DFT results

Crystal & System & Method & Remark & Result \\
\hline
atomic Cl adsorbed on Si-terminated Mo3Si(110) precovered with 5.9 O per nm² & 1.35 nm² cell & optB88-vdW//rev-vdW-DF2 & the same calculation in rev-vdW-DF2 missed its lab check on clean surfaces & E_ads (negative if bound) -3.41 eV; change in E_ads with respect to the pristine surface (positive = less strongly bound) -0.10 eV \\
CF₂ adsorbate on bixbyite Y₂O₃(111) bearing 9.3 F per nm² from fluorination & non-dissociative adsorption, θ = 0.52 nm⁻² & RPBE-D3//r2SCAN+rVV10 & not checked against measurements; one of several forms of this termination; at best metastable, as a reacted form is lower in r2SCAN+rVV10 & adsorption energy E_ads (negative = exothermic) -1.13 eV \\
HBr on InP(100)(2×2) terminated by P dimers carrying one H per dimer & non-dissociative adsorption, θ = 0.72 nm⁻² & RPBE-D3//r2SCAN+rVV10 & not checked against measurements; at best metastable, as a reacted form is lower in r2SCAN+rVV10 & adsorption energy E_ads (negative = exothermic) -0.44 eV \\
Mo(C₆H₆)₂ adsorbed on CO-precovered Mo(110) with 9.1 CO per nm² & surface cell area 1.75 nm² & r2SCAN+rVV10//rev-vdW-DF2 & the same calculation in rev-vdW-DF2 missed its lab check on clean surfaces; the program warned about an electronic state & E_ads (negative if bound) -2.61 eV; change in E_ads with respect to the pristine surface (positive = less strongly bound) -0.36 eV \\
SiH3[N(CH3)2] adsorbed on clean TaC(100) & non-dissociative adsorption, θ = 0.78 nm⁻² & vdW-DF2 & the same calculation in r2SCAN+rVV10 missed its lab check & adsorption energy E_ads (negative = exothermic) -1.02 eV \\
XeF₂ on the GaN(0001) surface with 3/4 ML NH₂ and 1/4 ML NH₃ on the top Ga atoms & non-dissociative adsorption, θ = 0.95 nm⁻² & RPBE-D3//r2SCAN+rVV10 & not checked against measurements; the slab has an unscreened polarization field; at best metastable, as a reacted form is lower in r2SCAN+rVV10 & adsorption energy E_ads (negative = exothermic) -0.28 eV \\
MeOH adsorbate on a clean InAs(110) surface & non-dissociative adsorption, θ = 0.64 nm⁻² & HSE06-D3//r2SCAN+rVV10 & the same calculation in r2SCAN+rVV10 missed its lab check & adsorption energy E_ads (negative = exothermic) -0.88 eV \\
Pt(MeCp)Me3 adsorbed on bare In0.5Ga0.5As(110) & non-dissociative adsorption, θ = 0.69 nm⁻² & HSE06-D3//r2SCAN+rVV10 & the same calculation in r2SCAN+rVV10 missed its lab check; partly dissociated, with a bond stretched by over 18%; the alloy is an ordered stand-in & adsorption energy E_ads (negative = exothermic) -1.28 eV \\
Ni(CH₂CHCH₂)₂ adsorbed on the Ni/Si-terminated (111) surface of NiSi precovered with Ni at 7.8 nm⁻² & surface cell area 1.16 nm² & rev-vdW-DF2 & this method missed its lab check on clean surfaces; an adsorbed state may be short-lived & E_ads (negative if bound) -3.93 eV \\
Ru(dmpd)2 adsorbed on Ru(10-11) & dmpd: 2,4-dimethylpentadienyl & RPBE//rev-vdW-DF2 & the same calculation in rev-vdW-DF2 missed its lab check & E_ads (negative if bound) 0.68 eV \\
Hf(NMe2)4 adsorbed on fluorinated wurtzite ZnO(0001), with 5.6 bridging F per nm² & non-dissociative adsorption, θ = 0.92 nm⁻² & RPBE-D3//r2SCAN+rVV10 & not checked against measurements; the gap nearly closes, so it's sensitive to the cell and method; the slab has an unscreened polarization field; a bond of the surface opens & adsorption energy E_ads (negative = exothermic) -3.59 eV \\
ZrCl₄ adsorbed on H-terminated diamond(111) (one H per surface C) & non-dissociative adsorption, θ = 1.14 nm⁻² & HSE06-D3//r2SCAN+rVV10 & not checked against measurements & adsorption energy E_ads (negative = exothermic) -0.51 eV \\
CH2CO adsorbed on Al/Ru-terminated RuAl(110) & - & RPBE//rev-vdW-DF2 & the same calculation in rev-vdW-DF2 missed its lab check; some starts fell apart, so it may be short-lived & E_ads (negative if bound) -1.17 eV; formation energy (gas-phase references: CH₄, H₂O, H₂) 2.78 eV \\
RuCp2 adsorbed on fluorinated α-Al2O3(1-102), with 8.2 terminal F and 8.2 bridging F per nm² & non-dissociative adsorption, θ = 0.82 nm⁻² & ωB97M-V//r2SCAN+rVV10 & not checked against measurements; the clean slab may have lower forms; the surface is metastable, as it has a lower form; a bond of the surface opens & adsorption energy E_ads (negative = exothermic) -2.39 eV \\
Rh(acac)(cod) adsorbed on Rh(211) precovered with 11.2 B per nm² & 1.78 nm² cell, acac: acetylacetonate, cod: 1,5-cyclooctadiene & optB88-vdW//rev-vdW-DF2 & the same calculation in rev-vdW-DF2 missed its lab check on clean surfaces; the surface itself rearranges & E_ads (negative if bound) -3.11 eV \\
HF on Si-terminated tetragonal MoSi₂(112) in the presence of preadsorbed fluorine (16.9 × 10¹⁴ atoms/cm²) & surface cell area 1.24 nm² & RPBE//rev-vdW-DF2 & the same calculation in rev-vdW-DF2 missed its lab check on clean surfaces; the surface itself rearranges; the layer has a lower arrangement that the search missed; may include a further rebuilding of the surface & E_ads (negative if bound) 0.00 eV; change in E_ads with respect to the pristine surface (positive = less strongly bound) 0.10 eV \\
I adatom on Co/Si-terminated CoSi₂(110) & - & RPBE//rev-vdW-DF2 & the same calculation in rev-vdW-DF2 missed its lab check & E_ads (negative if bound) -2.05 eV; formation energy referenced to gas-phase HI and H₂ -1.01 eV \\
CO adsorbate on hydroxylated monoclinic ZrO₂(1̄11) with surface densities of 2.3 nm⁻² terminal OH, 2.3 nm⁻² bridging OH and 2.3 nm⁻² H₂O & non-dissociative adsorption, θ = 0.75 nm⁻² & r2SCAN+rVV10 & not checked against measurements & adsorption energy E_ads (negative = exothermic) -0.49 eV \\
SiH2Cl2 adsorbed on Si-terminated IrSi(011) (axes b < a < c) precovered with 4.4 PF3 per nm² & 1.57 nm² cell & rev-vdW-DF2 & this method missed its lab check on clean surfaces & E_ads (negative if bound) -0.31 eV \\
Si₃H₈/CH₃-covered tetragonal WSi₂(112) (Si-terminated, 4.8 CH₃/nm²) & surface cell area 1.24 nm² & RPBE//rev-vdW-DF2 & the same calculation in rev-vdW-DF2 missed its lab check on clean surfaces & E_ads (negative if bound) 0.29 eV; change in E_ads with respect to the pristine surface (positive = less strongly bound) 0.02 eV \\
Co(CH₂CHCH₂)(CO)₃(ads) on (Co,Si)-terminated CoSi(100) with N(CH₃)₂(ads) already present at 2.6 nm⁻² & surface cell area 1.56 nm² & r2SCAN+rVV10//rev-vdW-DF2 & the same calculation in rev-vdW-DF2 missed its lab check on clean surfaces; an adsorbed state may be short-lived; the slab's lower magnetic state isn't used & E_ads (negative if bound) -1.96 eV \\
C₂H₄ on the bare MgO(100) surface & non-dissociative adsorption, θ = 0.71 nm⁻² & HSE06-D3//r2SCAN+rVV10 & - & adsorption energy E_ads (negative = exothermic) -0.41 eV \\
CH3 adsorbed on Al/Ir-terminated IrAl(110) precovered with 3.9 Al per nm² & 1.02 nm² cell & optB88-vdW//rev-vdW-DF2 & the same calculation in rev-vdW-DF2 missed its lab check on clean surfaces & E_ads (negative if bound) -2.94 eV; change in E_ads with respect to the pristine surface (positive = less strongly bound) -0.94 eV \\
CO₂ adsorbed on CO-precovered Ir(111) with 7.8 CO per nm² & surface cell area 1.03 nm² & rev-vdW-DF2 & this method missed its lab check on clean surfaces & E_ads (negative if bound) -0.16 eV; change in E_ads with respect to the pristine surface (positive = less strongly bound) 0.01 eV \\